DFT results

[r²SCAN] Ti₂AlC (No. 194), P at a vacancy trap on the C sublattice, P at a site neighboring 6 Ti: shortest phosphorus-titanium distance = 2.28 Å, distance from P to the nearest ideal C lattice site (vacant) = 0.00 Å